DFT results

Compound, Symmetry, Case, Functional, Result
Sn3SeS5, R3, -, HSE06+D3(BJ), lowest optical-branch frequency at the BZ center (negative for an imaginary mode) 72.78 1/cm
Pt2FeMg, P4/mmm, +1% isotropic strain within the (001) plane, HSE06, lowest optical-branch frequency at the BZ center (negative for an imaginary mode) 74.66 1/cm
Ca2CuO3, Immm, +0.5% uniaxial strain along [001], r²SCAN, lowest optical-branch frequency at the BZ center (negative for an imaginary mode) 164.7 1/cm
Zn4MgS3Se2, R3m, +3.6% [1-100] uniaxial strain, GGA-PBEsol, lowest optical-branch frequency at the BZ center (negative for an imaginary mode) 37.60 1/cm; average high-frequency dielectric constant 6.146; zero-frequency electronic refractive index (directional average) 2.479
Al2CuPt, Fm-3m, -, GAM, lowest optical-branch frequency at the BZ center (negative for an imaginary mode) 131.0 1/cm
CaNiCuSi, P-6m2, -, PET-OMat-S (machine-learned potential), lowest optical-branch frequency at the BZ center (negative for an imaginary mode) 56.07 1/cm
δ-WN, -, +2% isotropic strain within the (10-10) plane, GGA-PBEsol, lowest optical-branch frequency at the BZ center (negative for an imaginary mode) 428.9 1/cm
Mn4TiSc, F-43m, -2% isotropic strain within the (111) plane, GGA-PBEsol, lowest optical-branch frequency at the BZ center (negative for an imaginary mode) 171.8 1/cm